First-principles data

| compound | symmetry | theory | result |
|---|---|---|---|
| tetragonal HfZrPt6B | P4mm | LDA | calculated band gap 0.00 eV |
| cubic CdPt2 | Fd-3m | PBE | density 15.37 g/cm³; mean distance to the nearest neighbour 2.832 Å; lattice constant a 7.574 Å; mean distance from the Cd site to its 16 nearest neighbours 3.175 Å |